Within r2SCAN meta-GGA, InO(OH) [No. 31] is found to have a high-frequency dielectric constant ε_∞ of 3.85, a frequency of the softest optical mode at the Brillouin-zone center of 106 cm⁻¹ and a highest zone-centre vibrational frequency including the LO shift of 2818 cm⁻¹. Within r2SCAN meta-GGA, GdPd2Al3 (10-10) [No. 191] is found to have an E_ads(dissociated CH4, adjacent fragments, r2SCAN) of -0.47 eV and a r2SCAN molecular adsorption energy of CH4 of -0.17 eV. half-Heusler FeTiTe was studied in HSE06 hybrid DFT, where its theoretical direct band gap equals 2.64 eV. SrSnF4 [No. 129] was studied in r²SCAN+rVV10, where its cell volume per atom equals 15 Å3/atom. Within RPBE, the (001) surface of TaPt5Si [P4/nmm] is found to have a RPBE ΔE_ads(*H) of -0.38 eV, an energy of adsorption of CO (GGA-RPBE) of -0.62 eV and an E_ads(H) − E_ads(CO) (RPBE) of 0.24 eV. Within r²SCAN, ZnTe, doped with 10^18.3 cm⁻³ P and 10^17 cm⁻³ Cl, grown at 625 °C with anion share 0.8 is found to have a decimal logarithm of the hole number density per cubic centimetre of 18.25, an acceptor ionization energy of 0.0447 eV and a supersaturation of the dopant of 0.259 eV. PbHgF6 [No. 148] was studied in r2SCAN meta-GGA, where its cell volume per atom equals 16 Å3/atom. Within r2SCAN meta-GGA, modderite (CoAs) is found to have a heat of formation of -0.2 eV/atom. Experiment gives it a formation enthalpy of -40.6 kJ/mol (298.15 K). Cs2ZnCl4 [No. 11] was studied in r²SCAN+rVV10, where its heat of formation equals -2.0 eV/atom. In the lab, Cs2ZnCl4 (Pnma) shows a formation enthalpy of -1.9847 eV/atom (298.2 K, solution calorimetry). Within r²SCAN+rVV10, Cs2SnF4 (110) [No. 107] (remark: perhaps lowered by a distortion) is found to have a surface energy per unit area of 0.2 J/m^2. GaAlO3 [No. 33] was studied in r2SCAN meta-GGA, where its volumetric mass density equals 5.06 g/cm³, its energy relative to competing phases equals 11 meV per atom and its crystal binding energy relative to isolated atoms equals 5.68 eV/atom. Within r2SCAN meta-GGA, a substitutional N impurity at the O site in Rb2Pb2O3 [No. 199] is found to have a defect electron-phonon coupling strength (Huang-Rhys S) of 15.8 and an emission linewidth at RT of 0.43 eV.